Calculated properties

r2SCAN predicts that Sc2Al3Ge in R-3m has a volume of 17.6 Å³/atom.

r2SCAN gives Mg4Rh2SnGe in P-6m2 a 4d-projected local density of states at the Fermi level per eV per rhodium atom of 0.34, a 5s-projected local density of states at the Fermi level per eV per tin atom of 0.036, a 5p-projected local density of states at the Fermi level per eV per tin atom of 0.44, a 4s-projected local density of states at the Fermi level per eV per germanium atom of 0.037 and a 4p-projected local density of states at the Fermi level per eV per germanium atom of 0.44.

r2SCAN gives Ni7SnSb2 in I4/mmm a Sb 5s PDOS per atom integrated over occupied states of 1.6, an EF-referenced center of mass of the occupied Sb 5s partial DOS of -10.52 eV, a Sb 5p PDOS per atom integrated over occupied states of 3.7 and an EF-referenced center of mass of the occupied Sb 5p partial DOS of -4.33 eV.

r2SCAN predicts that La2Au3Ga4Al in P-4m2 has an incompressibility of 98 GPa.

r2SCAN gives Sr2Rh3Sb2 in C2/m a volume of 23.5 Å³/atom.

r2SCAN gives LaSc2MgCu4 in R-3m an average Bader charge of La of 1.33 e, an average Bader charge of Sc of 1.44 e, an average Bader charge of Mg of 1.51 e and an average Bader charge of Cu of -1.43 e.

r²SCAN+U+rVV10 shifted to the HSE06 gap gives Bi2NiF8 in C2/m a direct absorption edge (α = 1 μm⁻¹) of 5.63 eV, a calculated absorption threshold measured from the band-gap energy of 0.16 eV, a direct absorption edge (α = 10 μm⁻¹) of 6.72 eV, a linear absorption coefficient (direct transitions, 589 nm) of 0.00 per μm and an ideal PCE at 0.5 μm absorber thickness (direct transitions only) of 0.0 %.

r²SCAN+rVV10 predicts that Ba(OH)2·3H2O in Pnma has a conduction-band density-of-states effective mass of 0.46 m_0, a conduction-band effective DOS at 300 K of 7.8e+18 cm^-3, an energy distance from the lowest conduction band to the next of 1.22 eV, a mh of 9.8 m_0, a valence band DOS mass of 9.7 m_0 and a hole effective density of states (Nv) at 300 K of 7.6e+20 cm^-3.